Q: What does ωB97X-D3(BJ) give for the prereaction complex for gas-phase formation of Al(CH3O)F2 and HF from AlF3 and CH3OH by protonolysis (spin singlet)?
A: The molar entropy at 298 K and 1 bar referenced to the isolated reactants is -139.9 J/(mol K) and the total Hirshfeld charge of the reactant 1 fragment is -0.36 e.

Q: What does ωB97X-D3(BJ) give for the pre-reactive complex for gas-phase ligand exchange between WOCl4 and SiH(CH3)3 to form WH(O)Cl3 and SiCl(CH3)3 (spin singlet)?
A: The molar entropy at 298 K and 1 bar referenced to the isolated reactants is -154.1 J/(mol K) and the total Hirshfeld charge of the reactant 1 fragment is -0.08 e.

Task: estimate the ωB97X-D3(BJ) result for an intermediate of the gas-phase silylation Ir(MeCp)(cod) + SiH4 → Ir(SiH3)(cod) + MeCpH (singlet, whose only reacting bonds are the old Ir-C and the new Ir-Si; MeCpH: 1-methylcyclopentadiene, cod: 1,5-cyclooctadiene).
Answer: molar entropy at 298 K and 1 bar referenced to the isolated reactants -144.6 J/(mol K), length of the extra iridium-hydrogen bond connecting the two reaction partners 1.59 angstrom, bond order (Mayer) of the additional Ir···H bonding interaction between the reactants 0.82 and total Hirshfeld charge of the reactant 1 fragment 0.13 e

Task: estimate the ωB97X-D3(BJ) result for the product complex of the gas-phase ligand exchange TiBr4 + AlCl3 → TiBr3Cl + AlBrCl2 (singlet).
Answer: molar entropy at 298 K and 1 bar referenced to the isolated reactants -149.3 J/(mol K), length of the extra titanium-chlorine bond connecting the two reaction partners 2.48 angstrom, bond order (Mayer) of the additional Ti···Cl bonding interaction between the reactants 0.61 and total Hirshfeld charge of the reactant 1 fragment -0.05 e

Q: What does ωB97X-D3(BJ) give for the product complex of the gas-phase silylation Mo(CH2CHCH2)Cp(CO)2 + Si2H6 → Mo(SiH3)Cp(CO)2 + SiH3CH2CHCH2 (spin singlet)?
A: The molar entropy at 298 K and 1 bar referenced to the isolated reactants is -175.4 J/(mol K), the length of the shorter additional bond between the reactants (C-Si) is 2.54 angstrom, the Mayer BO (C-Si, shorter additional reactant–reactant bond) is 0.13, the carbon–silicon interatomic distance (longer additional reactant–reactant bond) is 2.89 angstrom, the Mayer bond order of the longer additional C-Si bond between the two reactants is 0.12 and the total Hirshfeld charge of the reactant 1 fragment is 0.06 e.

Task: estimate the ωB97X-D3(BJ) result for the reactant complex of the gas-phase ligand exchange MoO2Br2 + AlH(CH3)2 → MoH(O)2Br + Al(CH3)2Br (singlet).
Answer: molar entropy at 298 K and 1 bar referenced to the isolated reactants -182.7 J/(mol K), length of the extra molybdenum-aluminum bond connecting the two reaction partners 2.85 angstrom, bond order (Mayer) of the additional Mo···Al bonding interaction between the reactants 0.18, length of the extra oxygen-aluminum bond connecting the two reaction partners 1.95 angstrom, bond order (Mayer) of the additional O···Al bonding interaction between the reactants 0.48 and total Hirshfeld charge of the reactant 1 fragment 0.09 e

Q: What does ωB97X-D3(BJ) give for the reactant complex of the gas-phase abstraction Pt(MeCp)(CH3)3 + OH → Pt(cyclo[C(CH2)CHCHCHCH])(CH3)3 + H2O (doublet)?
A: The molar entropy at 298 K and 1 bar referenced to the isolated reactants is -132.8 J/(mol K), the total Hirshfeld charge of the reactant 1 fragment is 0.03 e and the excess of spin-up over spin-down electrons on the first reactant's atoms is 0.04.

Task: estimate the ωB97X-D3(BJ) result for an intermediate of the gas-phase reaction Ru(C2H5)Cp(CO)2 + Si(NH2)4 → Ru(NH2)Cp(CO)2 + Si(NH2)3(CH2CH3) (singlet, with both the old and the new bonds, off the path; second reactant: a molecular model of an amino group; surface modeled: silicon nitride).
Answer: molar entropy at 298 K and 1 bar referenced to the isolated reactants -202.4 J/(mol K), length of the extra ruthenium-silicon bond connecting the two reaction partners 2.75 angstrom, bond order (Mayer) of the additional Ru···Si bonding interaction between the reactants 0.12, length of the extra ruthenium-nitrogen bond connecting the two reaction partners 2.15 angstrom, bond order (Mayer) of the additional Ru···N bonding interaction between the reactants 0.46 and total Hirshfeld charge of the reactant 1 fragment 0.00 e

Task: estimate the ωB97X-D3(BJ) result for the reactant complex (RC) for HF + Si(NH2)4 → NH3 + SiF(NH2)3 in the gas phase (singlet; second reactant: a molecular model of an amino group; surface modeled: silicon nitride).
Answer: molar entropy at 298 K and 1 bar referenced to the isolated reactants -120.0 J/(mol K) and total Hirshfeld charge of the reactant 1 fragment -0.16 e

Task: estimate the ωB97X-D3(BJ) result for the encounter complex for gas-phase formation of Nb(N(CH3)2)I4 and SiH3I from NbI5 and SiH3N(CH3)2 by ligand exchange (spin singlet).
Answer: molar entropy at 298 K and 1 bar referenced to the isolated reactants -204.7 J/(mol K) and total Hirshfeld charge of the reactant 1 fragment -0.06 e

Q: What does ωB97X-D3(BJ) give for the reactant complex of the gas-phase ligand exchange Ir(MeCp)(chd) + AlH3 → IrH(chd) + AlH2(MeCp) (singlet; chd: 1,3-cyclohexadiene)?
A: The molar entropy at 298 K and 1 bar referenced to the isolated reactants is -157.7 J/(mol K), the length of the extra iridium-aluminum bond connecting the two reaction partners is 2.79 angstrom, the bond order (Mayer) of the additional Ir···Al bonding interaction between the reactants is 0.35 and the total Hirshfeld charge of the reactant 1 fragment is 0.37 e.

Task: estimate the ωB97X-D3(BJ) result for the product complex of the gas-phase abstraction ReCl5 + H → ReCl4 + HCl (quartet).
Answer: molar entropy at 298 K and 1 bar referenced to the isolated reactants -66.9 J/(mol K), total Hirshfeld charge of the reactant 1 fragment -0.16 e and excess of spin-up over spin-down electrons on the first reactant's atoms 3.00